First-principles data

## trigonal ZnCu<sub>2</sub>Pd<sub>3</sub> (space group P-3m1, no. 164)
r²SCAN results
plasma energy ħω_p: 5.48 eV
v<sub>F</sub>,rms: 8.78 ×10⁵ m/s
ρλ: 14.7 ×10⁻¹⁶ Ω m²
plasma frequency along the direction where it is lowest: 5.42 eV
maximum plasma energy ħω_p: 5.62 eV
ρ × λ (best axis): 14.4 ×10⁻¹⁶ Ω m²

## monoclinic WZrCa<sub>2</sub>O<sub>6</sub> (space group P2<sub>1</sub>/c, no. 14)
r²SCAN+U results
energy above the ground-state hull: 57 meV/atom
density: 5.99 g cm⁻³

## tetragonal Cu<sub>2</sub>Pd<sub>9</sub>Sc (space group P4/mmm, no. 123)
r²SCAN results
number of electrons in occupied 3d states per Sc atom: 1.7
occupied Sc 3d band centre relative to E<sub>F</sub>: -2.74 eV
number of electrons in occupied 4d states per Pd atom: 9.3
occupied Pd 4d band centre relative to E<sub>F</sub>: -2.70 eV
number of electrons in occupied 3d states per Cu atom: 9.8
occupied Cu 3d band centre relative to E<sub>F</sub>: -2.11 eV

## tetragonal RhRu<sub>2</sub>V (space group P4/mmm, no. 123)
r²SCAN results
bulk modulus B<sub>0</sub>: 295 GPa

## CrIrF6 (space group R-3)
r²SCAN+U shifted to the HSE06 gap results
ordinary-ray index of refraction at a wavelength of 589 nm: 1.82
refractive index at 589 nm for light polarized along c: 1.86

## trigonal NbUBaO<sub>6</sub> (space group P-31c, no. 163)
r²SCAN+U results
conduction-band effective mass: 7.80 mₑ

## BaCoO2Cl (space group Cmcm)
r²SCAN results
average spin moment m<sub>s</sub> per Co site including the moments it induces: 1.89 μB

## monoclinic BiSnIn<sub>3</sub> (space group P2<sub>1</sub>/m, no. 11)
r²SCAN+rVV10 results
bulk modulus B<sub>0</sub>: 49 GPa

## tetragonal SnInAu (space group P4<sub>2</sub>/mmc, no. 131)
r²SCAN results
plasma energy ħω_p: 6.56 eV
v<sub>F</sub>,rms: 10.9 ×10⁵ m/s
ρλ: 13.0 ×10⁻¹⁶ Ω m²
plasma frequency along the direction where it is lowest: 6.25 eV
maximum plasma energy ħω_p: 6.71 eV
ρ × λ (best axis): 12.4 ×10⁻¹⁶ Ω m²

## hexagonal GaZr<sub>4</sub>AsN<sub>2</sub> (space group P-6m2, no. 187)
r²SCAN results
number of electrons in occupied 4s states per As atom: 1.5
occupied As 4s band centre relative to E<sub>F</sub>: -11.52 eV
number of electrons in occupied 4p states per As atom: 3.7
occupied As 4p band centre relative to E<sub>F</sub>: -3.43 eV
number of electrons in occupied 2p states per N atom: 4.1
occupied N 2p band centre relative to E<sub>F</sub>: -5.31 eV

## monoclinic C<sub>4</sub>H<sub>6</sub>N<sub>6</sub>O<sub>3</sub> (space group C2/c, no. 15)
r²SCAN with spin–orbit coupling results
spin-orbit-induced spin splitting in the valence band: 0.00 meV
coefficient α of the SOC-induced valence-band spin splitting: 0.00 eV Å
SOC-induced conduction-band spin splitting: 0.00 meV
conduction-band spin-splitting coefficient α: 0.00 eV Å

## Ag2BeSnTe4 (space group I-42m)
r²SCAN+rVV10 results
Ag 4d PDOS at E<sub>F</sub> (states/eV/Ag atom): 0.024
Sn 5s PDOS at E<sub>F</sub> (states/eV/Sn atom): 0.037
Sn 5p PDOS at E<sub>F</sub> (states/eV/Sn atom): 0.003
Te 5s PDOS at E<sub>F</sub> (states/eV/Te atom): 0.003
Te 5p PDOS at E<sub>F</sub> (states/eV/Te atom): 0.081